First-principles data

Calculations on V2Mo2Fe2Si5 in No. 72 with DFT (r2SCAN) yield a rise of the highest Raman-active line for 1% of linear compression of 30.3 cm⁻¹. Calculations on Mn3Ni5Sn4 in No. 164 (gap: HSE06) with Meep, on r²SCAN yield a mask's difference in best focus between two pitches of 8.0 nm and a contrast of the mask's dense lines of 93.6 %. With Boltzmann equation in PET-MAD, on a structure that the potential relaxed and DFT didn't, we obtain for Li6BeCl8 in P-42m (temperature: 300) a share of the lattice thermal conductivity that is tunnelling between modes at 300 K by the Boltzmann equation in a learned potential of 10.00 %, a share of the heat-carrying phonons' scattering that is by four-phonon collisions at 300 K by the Boltzmann equation in a learned potential of 16.0 %, a free path beyond which half of the heat is carried at 300 K by the Boltzmann equation in a learned potential of 16.3 nm, a lattice thermal conductivity along a at 300 K by the Boltzmann equation in a learned potential of 2.42 W/(m K), a lattice thermal conductivity along b at 300 K by the Boltzmann equation in a learned potential of 2.42 W/(m K) and a lattice thermal conductivity along c at 300 K by the Boltzmann equation in a learned potential of 2.79 W/(m K). Calculations on Mg36Bi12N11 in P4/mmm with DFT (r2SCAN) yield a bulk modulus of 75 GPa.